Q: What does hybrid DFT (HSE06) give for interstitial N in hexagonal La2O3 [P-3m1] (remark: the guest may have taken a host atom's site)?
A: The N–La nearest-neighbour bond length for charge -3 is 2.66 Å.